{"formula": "amorphous InGaO_x (In/Ga = 1/1)", "case": "O atom (bonded to 3 In at 2.07 to 2.16 Å), defect-free, quenched sample 8", "xc": "r2SCAN", "remark": "such values missed their lab check; a learned potential made the glass; the sign means little, as η is near 1", "quadrupole coupling C_Q of ¹⁷O [MHz]": 2.93, "field-gradient asymmetry η": 1}
{"formula": "amorphous GaZnO_x (Ga/Zn = 1/1)", "case": "O atom (bonded to 1 Ga and 3 Zn; to 1 Ga and 2 Zn without the defect; 2.91 Å from the defect) at interstitial H (charge -1; as H on metal; nearest metals Zn at 1.6 Å, Zn at 1.8 Å, Ga at 3.1 Å, Ga at 3.2 Å and Zn at 3.3 Å)", "xc": "LAK on r²SCAN geometries", "remark": "such values missed their lab check; a learned potential made the glass; usually not the lowest form at this charge", "quadrupole coupling C_Q of ¹⁷O [MHz]": -1.63}
{"formula": "amorphous InZnO_x (In/Zn = 1/2)", "case": "O atom (bonded to 2 In and 2 Zn; 3.84 Å from the defect) at interstitial H (charge -1; as a hydroxyl; nearest metals Zn at 2.3 Å, Zn at 2.4 Å, In at 2.8 Å, Zn at 3.0 Å and In at 3.0 Å)", "xc": "LAK on r²SCAN geometries", "remark": "such values missed their lab check; a learned potential made the glass; it may ionize in a larger cell; metals trap two of the electrons, and in HSE06 such forms are almost never as stable as charge +1; the sign means little, as η is near 1", "quadrupole coupling C_Q of ¹⁷O [MHz]": 2.01}
{"formula": "amorphous phase of In-Ga-Zn-O with 1:4:1 cation stoichiometry", "case": "O atom (bonded to 1 In and 2 Ga; to 2 In and 2 Ga without the defect; 3.24 Å from the defect) at interstitial H (charge +1; as a hydroxyl; nearest metals Ga at 2.3 Å, In at 2.8 Å, Ga at 3.0 Å, Zn at 3.1 Å and Ga at 3.2 Å)", "xc": "HSE06 on r²SCAN geometries", "remark": "such values missed their lab check; a learned potential made the glass; includes a lasting rearrangement of the glass", "quadrupole coupling C_Q of ¹⁷O [MHz]": 4.86}
{"formula": "amorphous GaZnO_x (Ga/Zn = 5/1)", "case": "O atom (bonded to 3 Ga; 2.62 Å from the defect) at interstitial H (charge +1; as a hydroxyl; nearest metals Ga at 2.3 Å, Ga at 2.5 Å, Zn at 2.6 Å, Ga at 2.6 Å and Zn at 3.1 Å)", "xc": "r2SCAN", "remark": "such values missed their lab check; a learned potential made the glass", "quadrupole coupling C_Q of ¹⁷O [MHz]": 6.40, "field-gradient asymmetry η": 0.47}
{"formula": "amorphous InGaO_x (In/Ga = 1/2)", "case": "O atom (bonded to 1 In and 2 Ga; 3.02 Å from the defect) at interstitial H (charge +1; as a hydroxyl; nearest metals Ga at 2.3 Å, Ga at 2.5 Å, Ga at 2.6 Å, In at 2.8 Å and In at 2.9 Å)", "xc": "r2SCAN", "remark": "such values missed their lab check; a learned potential made the glass", "quadrupole coupling C_Q of ¹⁷O [MHz]": 3.79, "field-gradient asymmetry η": 0.34}
{"formula": "reduced-density amorphous InGaZnO4 (ρ = 4.75 g cm⁻³)", "case": "O atom (bonded to 1 In and 2 Zn; 3.38 Å from the defect) at an O vacancy (charge +2; the missing O was bonded to 1 In and 3 Zn; nearest metals Zn at 2.0 Å, Zn at 2.5 Å, In at 2.5 Å, Zn at 2.9 Å and Zn at 3.2 Å)", "xc": "HSE06 on r²SCAN geometries", "remark": "such values missed their lab check; a learned potential made the glass", "quadrupole coupling C_Q of ¹⁷O [MHz]": 5.50}
{"formula": "In2O3 in the amorphous phase", "case": "O atom (bonded to 4 In; 2.77 Å from the defect) at interstitial H (charge +1; as a hydroxyl; nearest metals In at 2.5 Å, In at 2.6 Å, In at 2.6 Å, In at 3.0 Å and In at 3.4 Å)", "xc": "r2SCAN", "remark": "such values missed their lab check; a learned potential made the glass", "quadrupole coupling C_Q of ¹⁷O [MHz]": 4.35, "field-gradient asymmetry η": 0.51}
{"formula": "amorphous InGaO_x (In/Ga = 2/1)", "case": "O atom (of a hydroxyl; neighbours Ga at 1.99 Å (which has 5 O), Ga at 2.01 Å (6 O), In at 2.31 Å (6 O); H at 1.022 Å; 1.02 Å from the defect) at interstitial H (charge +1; as a hydroxyl; nearest metals Ga at 2.4 Å, Ga at 2.4 Å, Ga at 2.4 Å, In at 2.8 Å and In at 2.9 Å)", "xc": "r2SCAN", "remark": "such values missed their lab check; a learned potential made the glass; the sign means little, as η is near 1", "quadrupole coupling C_Q of ¹⁷O [MHz]": -2.96, "field-gradient asymmetry η": 1}
{"formula": "amorphous phase of In-Ga-Zn-O with 5:1:6 cation stoichiometry", "case": "O atom (neighbours Ga at 1.86 Å (which has 4 O), Zn at 2.01 Å (4 O), Zn at 2.04 Å (4 O), In at 2.23 Å (4 O); 3.32 Å from the defect) at an O vacancy with one H 3.3 Å away (charge -1; as H on metal; the missing O was bonded to 2 In and 2 Zn; the metals nearest to the vacant site are In at 1.6 Å, Zn at 1.8 Å, Zn at 2.0 Å, Zn at 2.3 Å and Zn at 3.6 Å)", "xc": "r2SCAN", "remark": "such values missed their lab check; a learned potential made the glass; it may ionize in a larger cell; metals trap two of the electrons, and in HSE06 such forms are almost never as stable as charge +1; the sign means little, as η is near 1", "quadrupole coupling C_Q of ¹⁷O [MHz]": -2.06, "field-gradient asymmetry η": 0.86}
{"formula": "amorphous In-Ga-Zn oxide (In:Ga:Zn = 3:2:1)", "case": "O atom (neighbours Ga at 1.86 Å (which has 5 O), Zn at 1.88 Å (3 O), In at 2.05 Å (5 O); 3.65 Å from the defect) at an O vacancy holding one H (charge +1; as H on metal; the missing O was bonded to 1 Ga and 3 Zn; nearest metals Ga at 1.8 Å, Zn at 2.1 Å, Zn at 2.4 Å, Zn at 2.5 Å and In at 3.2 Å)", "xc": "LAK on r²SCAN geometries", "remark": "such values missed their lab check; a learned potential made the glass", "quadrupole coupling C_Q of ¹⁷O [MHz]": 4.62, "field-gradient asymmetry η": 0.39}
{"formula": "amorphous phase of In-Ga-Zn-O with 1:3:2 cation stoichiometry", "case": "O atom (bonded to 2 In and 1 Zn at 1.86 to 2.09 Å), defect-free, quenched sample 6", "xc": "r2SCAN", "remark": "such values missed their lab check; a learned potential made the glass", "quadrupole coupling C_Q of ¹⁷O [MHz]": 4.25, "field-gradient asymmetry η": 0.81}
{"formula": "amorphous phase of In-Ga-Zn-O with 3:1:1 cation stoichiometry", "case": "O atom (bonded to 3 In and 1 Zn; 3.02 Å from the defect) at an O vacancy holding one H (charge +1; as H on metal; the missing O was bonded to 2 In and 1 Ga; nearest metals Ga at 1.8 Å, In at 2.1 Å, In at 2.6 Å, In at 3.2 Å and In at 3.7 Å)", "xc": "r2SCAN", "remark": "such values missed their lab check; a learned potential made the glass", "quadrupole coupling C_Q of ¹⁷O [MHz]": -3.92, "field-gradient asymmetry η": 0.87}
{"formula": "amorphous In-Zn oxide (In:Zn = 1:1)", "case": "O atom (bonded to 2 In and 2 Zn; 3.27 Å from the defect) (the lower in coupling of 2 such) at an O vacancy with one H 4.2 Å away (charge +1; as H on metal; the missing O was bonded to 3 In and 1 Zn; the metals nearest to the vacant site are In at 2.0 Å, In at 2.3 Å, In at 2.5 Å, Zn at 2.6 Å and Zn at 2.6 Å)", "xc": "LAK on r²SCAN geometries", "remark": "such values missed their lab check; a learned potential made the glass; the sign means little, as η is near 1", "quadrupole coupling C_Q of ¹⁷O [MHz]": 1.67}
{"formula": "amorphous GaZnO_x (Ga/Zn = 1/2)", "case": "O atom (bonded to 1 Ga and 2 Zn; 3.50 Å from the defect) at interstitial H (charge -1; as H on metal; nearest metals Ga at 1.6 Å, Ga at 2.4 Å, Zn at 3.0 Å, Zn at 3.2 Å and Zn at 3.3 Å)", "xc": "LAK on r²SCAN geometries", "remark": "such values missed their lab check; a learned potential made the glass; usually not the lowest form at this charge; includes a lasting rearrangement of the glass; the sign means little, as η is near 1", "quadrupole coupling C_Q of ¹⁷O [MHz]": -3.99}
{"formula": "amorphous InZnO_x (In/Zn = 5/1)", "case": "O atom (bonded to 3 In at 2.06 to 2.15 Å), defect-free, quenched sample 3", "xc": "r2SCAN", "remark": "such values missed their lab check; a learned potential made the glass", "quadrupole coupling C_Q of ¹⁷O [MHz]": 5.13, "field-gradient asymmetry η": 0.35}
{"formula": "Ga2O3 in the amorphous phase", "case": "O atom (bonded to 3 Ga; 2.74 Å from the defect) at interstitial H (charge -1; as a hydroxyl; nearest metals Ga at 2.4 Å, Ga at 2.6 Å, Ga at 3.0 Å, Ga at 3.4 Å and Ga at 3.4 Å)", "xc": "r2SCAN", "remark": "such values missed their lab check; a learned potential made the glass; metals trap two of the electrons; includes a lasting rearrangement of the glass", "quadrupole coupling C_Q of ¹⁷O [MHz]": 5.66, "field-gradient asymmetry η": 0.11}
{"formula": "amorphous phase of In-Ga-Zn-O with 4:1:1 cation stoichiometry", "case": "O atom (bonded to 3 In and 1 Ga; 2.39 Å from the defect) at interstitial H (charge -1; as a hydroxyl; nearest metals In at 2.6 Å, In at 2.7 Å, In at 2.8 Å, Zn at 3.2 Å and In at 3.2 Å)", "xc": "LAK on r²SCAN geometries", "remark": "such values missed their lab check; a learned potential made the glass; it may ionize in a larger cell; metals trap two of the electrons, and in HSE06 such forms are almost never as stable as charge +1", "quadrupole coupling C_Q of ¹⁷O [MHz]": -4.77}
{"formula": "amorphous phase of In-Ga-Zn-O with 1:1:4 cation stoichiometry", "case": "O atom (bonded to 2 In and 2 Zn; 1.67 Å from the defect) at interstitial H (charge +1; as a hydroxyl; nearest metals Zn at 2.4 Å, Zn at 2.4 Å, Zn at 2.4 Å, Zn at 2.6 Å and In at 2.7 Å)", "xc": "HSE06 on r²SCAN geometries", "remark": "such values missed their lab check; a learned potential made the glass; includes a lasting rearrangement of the glass", "quadrupole coupling C_Q of ¹⁷O [MHz]": -1.90}
{"formula": "amorphous phase of In-Ga-Zn-O with 10:1:1 cation stoichiometry", "case": "O atom (bonded to 3 In; 3.47 Å from the defect) at an O vacancy with one H 2.5 Å away (charge -1; as H on metal; the missing O was bonded to 2 In and 1 Ga; the metals nearest to the vacant site are In at 1.4 Å, Ga at 1.6 Å, In at 2.2 Å, In at 3.2 Å and In at 3.5 Å)", "xc": "LAK on r²SCAN geometries", "remark": "such values missed their lab check; a learned potential made the glass; metals trap two of the electrons, and in HSE06 such forms are almost never as stable as charge +1", "quadrupole coupling C_Q of ¹⁷O [MHz]": 4.26}
{"formula": "amorphous phase of In-Ga-Zn-O with 1:2:1 cation stoichiometry", "case": "O atom (bonded to 3 Ga; 3.48 Å from the defect) at an O vacancy (charge +2; the missing O was bonded to 1 In, 1 Ga and 1 Zn; nearest metals Ga at 1.9 Å, Zn at 2.1 Å, In at 3.0 Å, In at 3.1 Å and In at 3.4 Å)", "xc": "HSE06 on r²SCAN geometries", "remark": "such values missed their lab check; a learned potential made the glass; the structure isn't a minimum in HSE06; includes a lasting rearrangement of the glass", "quadrupole coupling C_Q of ¹⁷O [MHz]": 4.78}
{"formula": "amorphous InGaO_x (In/Ga = 3/1)", "case": "O atom (neighbours Ga at 1.81 Å (which has 4 O), In at 2.19 Å (5 O), In at 2.37 Å (7 O); 2.48 Å from the defect) at an O vacancy holding two H (charge 0; as two H on metals; the missing O was bonded to 2 In and 2 Ga; nearest metals Ga at 1.8 Å, In at 2.3 Å, Ga at 2.5 Å, In at 2.6 Å and Ga at 3.5 Å)", "xc": "r2SCAN", "remark": "such values missed their lab check; a learned potential made the glass; the sign means little, as η is near 1", "quadrupole coupling C_Q of ¹⁷O [MHz]": 5.43, "field-gradient asymmetry η": 0.90}
{"formula": "amorphous GaZnO_x (Ga/Zn = 1/5)", "case": "O atom (bonded to 1 Ga and 2 Zn; 3.45 Å from the defect) at an O vacancy (charge +2; the missing O was bonded to 4 Zn; nearest metals Zn at 2.1 Å, Zn at 2.6 Å, Zn at 2.7 Å, Zn at 2.8 Å and Zn at 3.4 Å)", "xc": "HSE06 on r²SCAN geometries", "remark": "such values missed their lab check; a learned potential made the glass", "quadrupole coupling C_Q of ¹⁷O [MHz]": 4.67}
{"formula": "amorphous phase of In-Ga-Zn-O with 2:3:1 cation stoichiometry", "case": "O atom (bonded to 1 In and 2 Ga; 2.93 Å from the defect) at interstitial H (charge -1; as H on metal; nearest metals Ga at 1.5 Å, Ga at 2.4 Å, Ga at 2.8 Å, Ga at 3.1 Å and Ga at 3.3 Å)", "xc": "LAK on r²SCAN geometries", "remark": "such values missed their lab check; a learned potential made the glass; usually not the lowest form at this charge; includes a lasting rearrangement of the glass", "quadrupole coupling C_Q of ¹⁷O [MHz]": 3.95}
{"formula": "amorphous GaZnO_x (Ga/Zn = 2/1)", "case": "O atom (bonded to 3 Ga at 1.86 to 1.96 Å), defect-free, quenched sample 4", "xc": "r2SCAN", "remark": "such values missed their lab check; a learned potential made the glass", "quadrupole coupling C_Q of ¹⁷O [MHz]": 5.16, "field-gradient asymmetry η": 0.19}
{"formula": "amorphous In-Ga oxide (In:Ga = 1:5)", "case": "O atom (bonded to 3 Ga; 3.44 Å from the defect) at an O vacancy holding one H (charge -1; as H on metal; the missing O was bonded to 1 In and 2 Ga; nearest metals Ga at 1.6 Å, Ga at 2.0 Å, In at 2.2 Å, Ga at 3.3 Å and Ga at 3.3 Å)", "xc": "LAK on r²SCAN geometries", "remark": "such values missed their lab check; a learned potential made the glass; metals trap two of the electrons, and in HSE06 such forms are almost never as stable as charge +1", "quadrupole coupling C_Q of ¹⁷O [MHz]": 5.69}
{"formula": "amorphous phase of In-Ga-Zn-O with 3:1:2 cation stoichiometry", "case": "O atom (bonded to 2 In and 1 Ga; 3.97 Å from the defect) at an O vacancy with one H 2.3 Å away (charge -1; as H on metal; the missing O was bonded to 3 In and 1 Ga; the metals nearest to the vacant site are Ga at 1.8 Å, In at 2.1 Å, In at 2.3 Å, In at 2.7 Å and Zn at 3.0 Å)", "xc": "HSE06 on r²SCAN geometries", "remark": "such values missed their lab check; a learned potential made the glass; the structure isn't a minimum in HSE06; it may ionize in a larger cell; metals trap two of the electrons, and in HSE06 such forms are almost never as stable as charge +1", "quadrupole coupling C_Q of ¹⁷O [MHz]": 5.13}
{"formula": "amorphous phase of In-Ga-Zn-O with 2:1:2 cation stoichiometry", "case": "O atom (bonded to 3 In and 1 Zn; 3.47 Å from the defect) at an O vacancy (charge 0; the missing O was bonded to 1 Ga and 3 Zn; nearest metals Zn at 1.2 Å, Ga at 1.9 Å, Zn at 2.3 Å, Zn at 2.6 Å and Zn at 3.6 Å)", "xc": "HSE06 on r²SCAN geometries", "remark": "such values missed their lab check; a learned potential made the glass", "quadrupole coupling C_Q of ¹⁷O [MHz]": -2.18}
{"formula": "amorphous In-Zn oxide (In:Zn = 2:1)", "case": "O atom (bonded to 3 In; to 4 In without the defect; 2.73 Å from the defect) at an O vacancy (charge +2; the missing O was bonded to 3 In and 1 Zn; nearest metals Zn at 2.1 Å, In at 2.4 Å, In at 2.5 Å, In at 3.0 Å and Zn at 3.7 Å)", "xc": "HSE06 on r²SCAN geometries", "remark": "such values missed their lab check; a learned potential made the glass; includes a lasting rearrangement of the glass", "quadrupole coupling C_Q of ¹⁷O [MHz]": 4.76}